{"compound": "Ti3SiN2", "space_group": "P63/mmc", "system": "Sn substituting for Si, 1 in 8", "method": "HISS", "mean density of states in a window of roughly ±0.4 eV centred on EF [states/eV per atom]": 0.276}
{"compound": "CaZn", "space_group": "R-3m", "system": "(11-20) surface, 4.3 Å film", "method": "HSE06", "computed band-gap energy [eV]": 0.00}
{"compound": "rhombohedral SnGe4SSe4(11-20)", "space_group": "R3m", "system": "5.9 Å thick film", "method": "r2SCAN", "γ_surf [J m-2]": 0.34}
{"compound": "orthorhombic CoIn2(010)", "space_group": "Fddd", "system": "9.4 Å thick film", "method": "r2SCAN", "remark": "doubtful", "workfunction [eV]": 4.02}
{"compound": "Ru7Ge2Si5", "space_group": "P4/mmm", "system": "Al substituting for Si (site 2 of 3), 20% Al", "method": "LDA (VWN)", "mean density of states in a window of roughly ±0.4 eV centred on EF [states/eV per atom]": 0.232}
{"compound": "Li2BaCaP2", "space_group": "P-3m1", "system": "(11-20) surface, 8.8 Å film", "method": "SCAN+rVV10", "E_vac − E_VBM [eV]": 3.37}
{"compound": "orthorhombic Ti2NbIn(001)", "space_group": "Cmcm", "system": "9.4 Å thick film", "method": "r2SCAN", "mean density of states in a window of roughly ±0.2 eV centred on EF [states/eV per atom]": 1.250}
{"compound": "monoclinic CsAg3Se2(100)", "space_group": "C2/m", "system": "22.8 Å thick film", "method": "HSE06", "computed smallest valence-to-conduction band gap at the same k-point [eV]": 0.929}